{"formula": "NbZrHfN3", "sg": "P3m1", "case": "+4.5% uniaxial strain along [0001]", "xc": "DFT-r2SCAN", "DOS within ~0.2 eV of EF [states/eV per atom]": 0.334}
{"formula": "ordered Hf0.25Zr0.75O2", "sg": "P-4m2", "case": "+1.6% biaxial strain in the (110) plane", "xc": "HSE06@PBE", "calculated Eg^dir [eV]": 6.142}
{"formula": "hafnium oxysulfide (HfOS)", "sg": "P2_13", "xc": "DFT (LDA)", "remark": "without LO-TO splitting", "top zone-centre optical mode [1/cm]": 624}
{"formula": "SnCuO2", "case": "sheet", "xc": "LDA (VWN)", "calculated band gap [eV]": 0.0}
{"formula": "NbTaLiNaO6", "sg": "R3", "case": "+1.5% biaxial strain in the (11-20) plane", "xc": "DFT-PBE", "strain energy Es [meV/atom]": 2.748, "average in-plane stress (tensile positive) [GPa]": 2.693}
{"formula": "AlGa2In2As5", "sg": "Imm2", "case": "+1.2% biaxial strain in the (001) plane", "xc": "PET-MAD-S 1.6 (machine-learned potential)", "strain energy Es [meV/atom]": 1.984, "average in-plane stress (tensile positive) [GPa]": 1.045}
{"formula": "NbRuRhCo", "sg": "Pmmm", "case": "+3% biaxial strain in the (001) plane", "xc": "DFT-PBEsol", "maximum distance from Ru to its first-shell neighbors [Å]": 2.729, "strain perpendicular to the (001) plane [%]": -2.790}
{"formula": "zirconium ditelluride (ZrTe2)", "case": "atomically thin sheet, -0.75% biaxial strain in its plane", "xc": "PET-OMAD-S (machine-learned potential)", "remark": "without LO-TO splitting", "top zone-centre optical mode [1/cm]": 227}
{"formula": "tin disulfide (SnS2)", "case": "atomically thin sheet, +1.5% biaxial strain in its plane", "xc": "DFT (LDA)", "nearest-neighbor distance averaged over all atoms [Å]": 2.563, "thickness excluding van der Waals radii [Å]": 2.895, "shortest Sn–neighbor distance in the first coordination shell [Å]": 2.563, "maximum distance from Sn to its first-shell neighbors [Å]": 2.563}
{"formula": "AlAuSSe", "sg": "Pmn2_1", "xc": "DFT-PBEsol", "DOS within ~0.2 eV of EF [states/eV per atom]": 0.193}
{"formula": "Al3AsSb2", "sg": "P-4m2", "case": "+2.25% uniaxial strain along [001], other dimensions held", "xc": "TPSS", "calculated Eg^dir [eV]": 0.847}
{"formula": "β-molybdenum monoboride", "measured": "band gap 0 eV (β, metallic, no gap)", "xc": "DFT (LDA)", "calculated band gap [eV]": 0.0}